La3N6Ti2, (101) film, about 8 Å thick (on the ordered crystal's own axes), with Cr for the outermost Ti by HSE -> total magnetic moment per atom 0.09 μ_B/atom
Hf2Se10Sn2Ta (C2/m), neutral Sn self-interstitial, 45-atom cell by optB86b-vdW (remark: doubtful: the cells may differ in a second way, such as a distortion that only some of them made, so their differences needn't come from the stated change) -> electronic density of states near the Fermi level (within about 0.4 eV) 0.239 states/eV per atom
CuMg2Sc (P4mm), neutral Cu on the Sc site, 32-atom cell, from the pure elements by GGA-PBEsol -> ΔE_f 0.97 eV
CaGeO3 (R-3), (11-20)-oriented surface, 5.2 Å film by SevenNet-l3i5+D3(BJ) (machine-learned potential) -> surface energy γ 0.99 J m-2
WCr (P4/nmm), (001) surface, 12.0 Å film by DFT-LDA -> vacuum work function 4.58 eV
OSrTeZn (Cmc21), (100)-oriented surface, 6.4 Å film by GGA-PBEsol -> IP 4.88 eV
B4C2Rh4UY (Cmmm) by HSE -> atomic volume 12.1 A^3/atom
SbScSe (P4/nmm), (110)-oriented surface, 8.0 Å film by SCAN+rVV10 -> vacuum work function 3.96 eV
β-N3U2 by HSE -> electronic density of states near the Fermi level (within about 0.2 eV) 0.279 states/eV per atom, spin polarisation of the electronic states near the Fermi level 100 %, max. atomic spin moment m_s 1.253 μB
epsilon-Al8Fe5, Pd at the Al position (12-fold site), 1 in 16 by HSE -> electronic density of states near the Fermi level (within about 0.4 eV) 0.231 states/eV per atom, spin polarisation of the electronic states near the Fermi level -19.27 %, max. atomic spin moment m_s 2.686 μB
AgN2NaO4 (Fdd2), (100)-oriented surface, 5.8 Å film by GGA-PBEsol (remark: doubtful: the cells may differ in a second way, such as a distortion that only some of them made, so their differences needn't come from the stated change) -> CBM depth below vacuum 3.67 eV
Fe3RuY2 (P63/mmc), (10-10)-oriented surface, 13.1 Å film by r²SCAN (remark: doubtful) -> vacuum work function 2.93 eV
MgTe4Y2 (C2/m), (001)-oriented surface, 13.1 Å film by BEEF-vdW -> CBM depth below vacuum 4.66 eV
AgHf2Pd3 (P4mm), (110)-oriented surface, 9.7 Å film by mTASK -> calculated energy gap 0.00 eV
IrPd8 (I4/mmm) by GGA-PBEsol -> single-crystal elastic constant C33 280.4 GPa, single-crystal elastic constant C44 93.91 GPa, VRH Poisson's ratio 0.359, aggregate compressional wave velocity V_P 4.852 km s⁻¹, polycrystalline transverse sound velocity 2.272 km s⁻¹, Debye temperature Θ_D from the average sound velocity 312.6 K
CoPd2 (C2/m), (100) surface, 4.8 Å film by GGA-PBEsol -> surface energy γ 2.10 J m-2